First-principles data

C16H13BrN2O2 (P-1)
functional: r2SCAN+rVV10
formation energy: -0.13 eV per atom

Y4AsSe3 (Cmmm)
functional: r2SCAN meta-GGA
unscreened plasma energy of free electrons: 4.60 eV
least unscreened plasma energy over polarisations: 4.30 eV
lowest plasmon: 2.18 eV
width of clear window above plasmon: 0.00 eV
plasmonic quality −ε1/ε2 at 633 nm: 1.2
sunlight absorbed by an opaque piece: 42 %

BaAuZn2 intermetallic (Cmcm)
functional: r2SCAN meta-GGA
interband ε2 (3 eV): 9.8
interband ε2 (5 eV): 3.8

MgPdPtSn (F-43m)
functional: r2SCAN meta-GGA
remark: metallic, and in good metals electrons carry most of the heat
electronic thermal conductivity by Wiedemann Franz at 300 K: 46 W/(m K)
bulk over shear modulus: 3.80
longitudinal sound speed: 4.14 km/s
transverse sound speed: 1.83 km/s
mean sound speed: 2.06 km/s
Debye temperature: 240 K
minimum lattice thermal conductivity: 0.66 W/(m K)

CuIrAsO6 (C2/c)
functional: r2SCAN+U
energy above hull: 73 meV/atom
density: 7.50 g/cm³
formation energy with spin-orbit coupling: -1.029 eV/atom

MgPdAgZn intermetallic (F-43m)
functional: r2SCAN meta-GGA
absorption of a small sphere in water (400 to 700 nm): 42 μm²/μm³
absorption of a small sphere in water (700 to 1350 nm): 0.60 μm²/μm³

Y7InS5 (Cmcm)
functional: r2SCAN meta-GGA
theoretical band gap: 0.00 eV

CaBi2RhO6 (P21/c)
functional: HSE06 hybrid DFT
theoretical band gap: 0.86 eV

K2NaTlCl6 (potassium sodium thallium chloride) (P21/c)
functional: HSE06 hybrid DFT
theoretical band gap: 3.63 eV

NbPd5Ag2 intermetallic (I4/mmm)
functional: r2SCAN meta-GGA
volume: 15.7 Å³ per atom

CrSbS2 (Pc)
functional: r2SCAN+rVV10
mean Bader basin volume (Cr): 9.3 Å³
mean Bader basin volume (Sb): 27.3 Å³
mean Bader basin volume (S): 22.0 Å³

Ba3In2Ge4 (barium indium germanide) (C2/m)
functional: r2SCAN meta-GGA
absorption of a small sphere in water (400 to 700 nm): 13 μm²/μm³
absorption of a small sphere in water (700 to 1350 nm): 8.1 μm²/μm³

Ba2MnF6 (barium manganese fluoride) (I4/mmm)
functional: HSE06 hybrid DFT
sizes of the largest moments within atomic spheres (Mn): 4.18 μB

YbGa2Ge3 (ytterbium gallium germanide) (Cmc21)
functional: r2SCAN meta-GGA
nearest neighbours (Ga–Ge): 2.46 Å
nearest neighbours (Ge–Ge): 2.51 Å
nearest neighbours (Yb–Ge): 3.03 Å
nearest neighbours (Yb–Ga): 3.04 Å

CaPd2Ge2 (I4/mmm)
functional: r2SCAN meta-GGA
permittivity at 633 nm (ε1): -5.7
permittivity at 633 nm (ε2): 11

C8H19AlCl2N2 (P21)
functional: HSE06 hybrid DFT
theoretical band gap: 5.38 eV